Computed values

We ran DFT (LDA) on Cu2MgSiO4 [P-3m1] (at 9 GPa) (remark: doubtful) and found that its density of states within about 0.2 eV of the Fermi energy is 0.252 states/eV per atom. When LaYTa2O8 [C2] is calculated with SevenNet-l3i5+D3(BJ) (machine-learned potential), the E_form is -3.3 eV atom⁻¹. When InScO3 [R-3c] is calculated with DFT-PBEsol, the conduction-band effective mass is 0.34 m_0. We ran MACE-MPA-0 (machine-learned potential) on Ti2SnGeO8 [Cmm2] and found that its lowest q = 0 optical phonon frequency ν_opt (minus sign if imaginary) is 65.50 1/cm. When GaInO3 [R32] (-0.75% axial strain in the [0001] direction) is calculated with LAK, the theoretical lowest direct band-gap energy E_dir is 2.845 eV. Experimentally, unstrained GaInO3 (β-Ga2O3 type, C2/m) has a band gap of 3.3 eV (approximate). We ran PET-MAD-S 1.6 (machine-learned potential) on CsCl-type RuSi (-4.5% axial strain in the [001] direction) and found that its lowest q = 0 optical phonon frequency ν_opt (minus sign if imaginary) is 266.1 1/cm. We ran DFT-PBEsol on InGaAl2O6 [R3] (+1.5% biaxial strain in the (0001) plane, other dimensions held) and found that its orientationally averaged effective hole mass (harmonic average) is 2.540 m_0, its strain energy Es is 6.739 meV atom⁻¹ and its mean in-plane stress σ∥ (positive = tensile) is 7.589 GPa. When ordered In0.5Al0.5P0.5As0.5 [R3m] (under biaxial strain of -0.5% in the (0001) plane) is calculated with DFT-r2SCAN, the conduction-band effective mass is 0.33 m_0.